First-principles data

We ran DFT-PBEsol on vanadium disilicide (#70) and found that its density of states within about 0.2 eV of the Fermi energy is 0.498 states/eV per atom.
We ran DFT-PBE on NiAs-type MoN (P63/mmc) (+6.75% shear strain between [11-20] and [0001]) and found that its density of states within about 0.2 eV of the Fermi energy is 0.484 states/eV per atom and its average Fermi velocity is 6.554 10⁵ m/s.
We ran WC on Pt6BiSb (I4mm) (remark: doubtful) and found that its density of states within about 0.2 eV of the Fermi energy is 0.262 states/eV per atom.
We ran TPSS on Fe3Mn (#12) (under uniaxial strain of +1.5% in the [100] direction) and found that its density of states within about 0.2 eV of the Fermi energy is 1.636 states/eV per atom and its average Fermi velocity is 2.916 10⁵ m/s.
When BaReO3 (Pm-3m) (+1.5% biaxial strain in the (111) plane) is calculated with DFT-r2SCAN, the density of states within about 0.2 eV of the Fermi energy is 0.613 states/eV per atom.
When Bi2GaTl (#123) (fixed TlInBi2 cell) is calculated with DFT-PBEsol (remark: doubtful: the k-mesh, or the interpolation on it, may be too coarse), the density of states within about 0.2 eV of the Fermi energy is 0.509 states/eV per atom and the average Fermi velocity is 6.658 10⁵ m/s.
When ZrWS3Te (P3m1) is calculated with DFT (LDA), the density of states within about 0.2 eV of the Fermi energy is 0.608 states/eV per atom.
We ran DFT-r2SCAN on TaW (Cmmm) (-1.2% biaxial strain in the (100) plane) and found that its density of states within about 0.2 eV of the Fermi energy is 0.672 states/eV per atom and its average Fermi velocity is 6.852 10⁵ m/s.